First-principles data

gas-phase protolysis Ru(CH3)Cp(CO)2 + CH3OH → Ru(CH3O)(CH3)(CO)2 + CpH
functional: PW6B95-D3(BJ)//ωB97X-D3(BJ)
remark: the same calculation in ωB97M-V missed its lab check on transition metals' reaction enthalpies
reaction enthalpy at 298 K: 173.4 kJ/mol

bulk GaP (F-43m) in which C substitutes for 6.25% of the P (N_C = 1.5×10²¹ cm⁻³), periodic array of neutral dopants, at the undoped r2SCAN lattice, no spin-orbit coupling
functional: LAK on r2SCAN geometries
remark: not checked against measurements
Fermi level below the valence band edge (undoped host with as many holes in rigid bands): 0.324 eV
density of states at the Fermi level (undoped host with as many holes in rigid bands): 7.6e+21 per eV per cm³

SiO2(101) (α-cristobalite, 4.9 single silanols/nm²), loss peak (mostly the O-H stretch of hydrogen-bonded OH bonded to Ta) in the infrared difference spectrum (after less before, reacting groups only, field normal to the surface, 20 cm-1 line width) of the step Ta-O-H* + HfCl4 → Ta-O-HfCl3* + HCl (earlier: TaCl5 binds at O-H and loses Cl as HCl, then H2O replaces the grafted group's Cl with OH, releasing HCl (four times)), 1.6 nm² cell
functional: r2SCAN+rVV10
remark: not checked against measurements; the product may have lower forms
infrared intensity lost (per cell, as that of one line of the same height): 190 km/mol

fluorinated m-ZrO2(-111) with 18.0 F/nm², top Zr atom (originally bonded to 6 F; already out on the surface, 6.4 Å from its lattice site) carrying 2 CH3CN, in a rebuilt form of the surface, 1.33 nm² cell
functional: r2SCAN+rVV10
remark: a state may be metastable; includes a rearrangement of the surface; the surface has many rebuilt forms, and lower ones may exist; the surface is metastable, as it has a lower form
Bader charge of the Zr atom: 2.84 e
total Bader charge of the ligands: 0.21 e
outward displacement of the Zr atom: -0.57 Å
length of the Zr atom's shortest bond to the surface: 2.07 Å
number of the Zr atom's remaining bonds to the surface: 4

a-GaZnO (Ga:Zn = 5:1), Ga atom (bonded to 4 O; 3.77 Å from the defect) at an O vacancy (charge +2; the missing O was bonded to 3 Ga; nearest metals Ga at 1.8 Å, Ga at 2.4 Å, Ga at 2.6 Å, Ga at 2.9 Å and Ga at 3.3 Å)
functional: HSE06 on r2SCAN geometries
remark: such values missed their lab check; a learned potential made the glass; includes a lasting rearrangement of the glass
quadrupole coupling C_Q of ⁷¹Ga: 20.0 MHz

bare rhodium (111) substrate, band of the C-C stretch of CH bonded to two C and Co (mixed with the bend of CH bonded to two C and Co; the higher in wavenumber of 2 such; 2 modes per cell) at the reacting site after the step CoCp(CO)2 → Co(C5H5)(CO)* + CO*, 1.0 nm² cell
functional: rev-vdW-DF2
remark: the product may have lower forms
mean length of the stretching bonds: 1.432 Å

atomic H adsorbed on Al/Ni-terminated NiAl(110) precovered with 2.4 acac per nm², 1.64 nm² cell, acac: acetylacetonate
functional: rev-vdW-DF2
remark: the layer rearranges into a lower form than its reference
shortest bond from adsorbate H to surface Ni: 1.70 Å
shortest bond from adsorbate H to surface Al: 2.00 Å

a-InGaZnO4 (cooling rate 270 K/ps), O atom (bonded to 3 Ga; 3.20 Å from the defect) at interstitial H (charge +1; as a hydroxyl; nearest metals Zn at 2.3 Å, Zn at 2.6 Å, In at 2.7 Å, Ga at 2.7 Å and Zn at 2.7 Å)
functional: DFT-r2SCAN
remark: such values missed their lab check; a learned potential made the glass
quadrupole coupling C_Q of ¹⁷O: 4.05 MHz
field-gradient asymmetry η: 0.67

monoclinic Ga2O3, hafnium–calcium complex (Hf_Ga–Ca_Ga), charge +1, spin 1/2, on the Ga site with 6 O at a mean 2.00 Å and the Ga site with 6 O at a mean 2.00 Å, about C1 symmetry, nucleus: Ga with 4 O at 1.80 to 1.91 Å, 1.91 Å from the atom with the most spin
functional: PBEsol on HSE06 geometries
quadrupole coupling eQVzz/h of ⁶⁹Ga: 28.5 MHz
net spin on the atom (in its Voronoi cell): -0.003 electrons

a-InZnO (In:Zn = 2:1), O atom (neighbours Zn at 2.09 Å (which has 4 O), In at 2.10 Å (3 O), In at 2.17 Å (6 O), In at 2.27 Å (6 O); 3.16 Å from the defect) at an O vacancy holding one H (charge 0; as H on metal; the missing O was bonded to 3 In; nearest metals In at 1.8 Å, In at 2.3 Å, In at 2.3 Å, Zn at 3.1 Å and In at 3.5 Å)
functional: HSE06 on r2SCAN geometries
remark: a learned potential made the glass; it may ionize in a larger cell; this form is never the stable one in HSE06
net s spin on the atom (in its PAW sphere): 0.004 electrons
net p spin on the atom (in its PAW sphere): 0.040 electrons

atomic S on the N-terminated ε-TaN(10-11) surface, 1.2 S atoms/nm², most stable site
functional: BEEF-vdW on rescaled rev-vdW-DF2 geometries
remark: the same calculation in rev-vdW-DF2 missed its lab check on pure metals
adsorption energy (S taken from gaseous H2S minus H2, negative if exothermic): -2.94 eV

oxygen-vacancy–hydrogen complex near the interface of Al2O3-capped GaN(0001), 4.8 Å into the amorphous Al2O3 from interface 1, the Ga face, (0001), of GaN against Al2O3
functional: DFT-HSE06
remark: one site in one model
net spin moment (charge state -1): 0.00 μB
length of the H atom's shortest bond, to Al (charge state -1): 1.577 Å
intrinsic atomic orbital (IAO) charge of the H atom (charge state -1): -0.20 e

orthorhombic Hf0.5Zr0.5O2 sandwiched between W(001) electrodes with 6.0 additional O atoms/nm², Al on W's site (0.6 Å outside the electrode's outer plane that the polarization points towards; nearest its centre are Al at 0.0 Å, O at 1.8 Å and O at 1.8 Å) in a stack
functional: PBEsol on r2SCAN geometries
remark: atoms' shifts narrowly missed their lab check; one small model of the interface; the stack has a lower, rebuilt form
initial-state Zr 3d binding-energy shift caused by the defect (one atom 3.1 Å from the defect's centre, the lower in value of 2 sorts there): 0.19 eV
initial-state Zr 3d binding-energy shift caused by the defect (one atom 3.1 Å from the defect's centre, the higher in value of 2 sorts there): 0.43 eV
initial-state W 4f binding-energy shift caused by the defect (one atom 3.1 Å from the defect's centre): -0.09 eV
initial-state O 1s binding-energy shift caused by the defect (one atom 3.1 Å from the defect's centre): 0.11 eV
initial-state W 4f binding-energy shift caused by the defect (one atom 3.3 Å from the defect's centre): -0.25 eV
initial-state W 4f binding-energy shift caused by the defect (one atom 3.4 Å from the defect's centre): 0.18 eV

GaF3 (01-12) facet at its site of sixfold coordination, reaction Ga* + 3 F* + 3 Zn(C2H5)2(g) → Ga vacancy + Ga(C2H5)3(g) + 3 ZnF(C2H5)(g) at a top Ga atom (originally bonded to 6 F), 2.01 nm² cell
functional: HSE06-D3(BJ)//r2SCAN+rVV10
remark: r2SCAN+rVV10 missed its lab check on which materials etch
overall reaction energy per atom removed: 3.35 eV

clean AlAs(001)-c(4×4)β surface, reaction HCl(g) → Cl* + H* (dissociative adsorption) at the two atoms of one dimer (bare As and bare As), the dimer is the middle one of its block, 1.28 nm² cell
functional: r2SCAN+rVV10
change in the cell's outward dipole (at the transition state, from the surface before the step): -0.36 e Å
Hirshfeld charge of the reacting Cl atom (at the transition state): -0.28 e
Hirshfeld charge of the reacting H atom (at the transition state): 0.01 e
change in the cell's outward dipole (with the products adsorbed, from the surface before the step): -0.21 e Å

ferromagnetic Co(0001) with one Co atom at a depth of 4.0 Å replaced by Nb
functional: r2SCAN+rVV10 on rescaled rev-vdW-DF2 geometries
remark: the same calculation in rev-vdW-DF2 missed its lab check on pure metals
substitution energy (Nb taken from solid Nb, Co returned to ferromagnetic solid Co): 0.70 eV

Ru(10-10) + 6.5 Cl nm⁻² (terrace), etch step *RuO2Cl + *Cl → RuO2Cl2(g) (the Ru is an adatom, and takes Cl from the terrace), 0.92 nm² cell
functional: r2SCAN+rVV10
remark: not checked against measurements; r2SCAN+rVV10's magnetism here may be an artefact; the product is barely a minimum
reaction energy (to the adsorbed products, before desorption): 0.78 eV
desorption energy of the gaseous product: 5.40 eV

reaction CHCHCCHC* → CHCHCCH* + C* on Mo/Si-terminated tetragonal MoSi2(110)
functional: r2SCAN+rVV10//rev-vdW-DF2
remark: the same calculation in rev-vdW-DF2 missed its lab check
activation barrier from the adsorbed reactant: 1.40 eV

gaseous RhCl4, name: rhodium tetrachloride
functional: G0W0@ωB97X-D3(BJ)//ωB97X-D3(BJ)
remark: not checked against measurements
binding energy of occupied level 19 (counted from the highest, with levels of like energy grouped): 25.8 eV

hexagonal Hf [P63/mmc], interstitial rhodium (Rh_i) diffusion
functional: DFT-r2SCAN
remark: not checked against measurements; activation energies built on it missed their lab check
migration barrier (along [010]): 0.11 eV
migration barrier (within the (001) plane): 0.13 eV
migration barrier (in all three dimensions): 0.14 eV

4H-SiC [P63mc], germanium–fluorine complex (Ge_Si–F_C), 4H polytype, charge +1, on the C site with 4 Si at 1.89 Å and the Si site with 4 C at 1.89 to 1.90 Å, atom: Ge with 3 C at 1.95 to 2.05 Å, part of the defect
functional: r2SCAN ΔSCF
remark: such values missed their lab check
core-level Ge 2p binding-energy shift (relative to Ge on Si's site at charge 0): -0.15 eV
initial-state part of the Ge 2p shift (relative to Ge on Si's site at charge 0): 0.20 eV
final-state (screening) part of the Ge 2p shift (relative to Ge on Si's site at charge 0): -0.35 eV

fluorinated m-HfO2(-111) with 18.3 F/nm², ligand transfer F* + TiCl4 → Cl* + TiFCl3, which hands Cl to a top Hf atom (originally bonded to 5 F and 3 O; already with 2 Cl in place of as many F; already 2.8 Å from its original site), 1.31 nm² cell
functional: rev-vdW-DF2//r2SCAN+rVV10
remark: not checked against measurements; includes a rearrangement after desorption; the starting surface has a lower form; the surface is metastable, as it has a lower form
desorption energy of the gaseous product: -0.42 eV

MgF2(110), ligand transfer F* + In(CH3)3 → CH3* + InF(CH3)2, which hands CH3 to a top Mg atom (originally bonded to 5 F), 1.58 nm² cell
functional: ωB97M-V//r2SCAN+rVV10
remark: not checked against measurements
adsorption energy before reaction (negative if bound): -1.18 eV

amorphous phase of In-Ga-Zn-O with 1:4:1 cation stoichiometry, O atom (bonded to 1 In, 1 Ga and 1 Zn at 1.83 to 2.15 Å), defect-free, quenched sample 8
functional: LAK on r2SCAN geometries
remark: such values missed their lab check; a learned potential made the glass
quadrupole coupling C_Q of ¹⁷O: 4.62 MHz

SiH4 adsorbed on Ru/Si-terminated CsCl-type RuSi(110) precovered with 3.1 PF3 per nm², 0.97 nm² cell
functional: RPBE//rev-vdW-DF2
remark: the same calculation in rev-vdW-DF2 missed its lab check on clean surfaces
adsorption energy (negative if bound): -0.44 eV

amorphous phase of In-Ga-Zn-O with 2:1:3 cation stoichiometry, O atom (bonded to 1 Ga and 3 Zn; 3.25 Å from the defect) at an O vacancy holding one H (charge +1; as H on metal; the missing O was bonded to 3 In; nearest metals In at 2.1 Å, In at 2.2 Å, In at 2.6 Å, Ga at 2.7 Å and Ga at 3.2 Å)
functional: HSE06 on r2SCAN geometries
remark: such values missed their lab check; a learned potential made the glass; the sign means little, as η is near 1
quadrupole coupling C_Q of ¹⁷O: 1.40 MHz

AlSb:Sn (F-43m, N_Sn = 5.4×10²⁰ cm⁻³, 3.12% of Al sites), periodic array of neutral dopants, at the undoped r2SCAN+rVV10 lattice, no spin-orbit coupling
functional: HSE06 on r2SCAN geometries
remark: not checked against measurements
calculated mean energy of the majority-spin impurity band in the gap (above the valence band edge): 1.45 eV
calculated bottom of the majority-spin impurity band in the gap (above the valence band edge): 1.08 eV
calculated top of the majority-spin impurity band in the gap (above the valence band edge): 1.52 eV
filling of the majority-spin impurity band in the gap: 100 %
share on Sn of the majority-spin impurity band in the gap: 22 %
share on Sn's neighbors of the majority-spin impurity band in the gap: 47 %

GdScO3 with the perovskite structure, (110) film at +2% biaxial strain, space group Pnma, pseudocubic axes a ≤ b
functional: DFT (LDA)
remark: not checked against measurements
lattice constant a: 3.885 Å
lattice constant b: 3.885 Å
lattice constant c: 3.982 Å
volume per formula unit: 60.03 Å³
mean bond angle at the anions that join octahedra: 141.1 degrees
largest deviation of a cell angle from 90°: 2.9 degrees

a regular Si-O bond near the interface of SiO2 on Ge(001), 1.8 Å into the amorphous SiO2 from interface 1, total charge 0, reaction: Si-O + H2 → Si-H + H-O
functional: HISS
remark: one path at one site in one model; may include a change elsewhere in the stack; not checked against measurements
energy of the initial state relative to the neutral site alone and H2 in the gas: 0.01 eV
energy of the transition state relative to the neutral site alone and H2 in the gas: 2.53 eV
energy of the final state relative to the neutral site alone and H2 in the gas: 1.11 eV

monoclinic Al7BN8 [Cm], barium dopant on an aluminum site, an ordered alloy, on the 4b site with 4 N neighbours at a mean 1.90 Å
functional: DFT-r2SCAN
distance from the Ba atom to its nearest neighbour, N (charge -1): 2.39 Å
displacement of the Ba atom from the lattice site (charge -1): 0.15 Å

H interstitial near the a-SiO2/β-Ga2O3(-201) interface, 5.9 Å into the amorphous SiO2 from interface 2, bonded to 1 O at charge +1, bonded to 1 Si at charge -1
functional: DFT-HSE06
remark: one site in one model; this method missed its lab check
isotropic H-1 hyperfine coupling of the atom with the most spin (charge state 0): 1457.8 MHz

gaseous MnCp(CO)(OH2)⁻, in loosely held pieces, anion of: aqua(carbonyl)(cyclopentadienyl)manganese
functional: ωB97M-V//ωB97X-D3(BJ)
remark: spin-contaminated
ground-state spin multiplicity: 4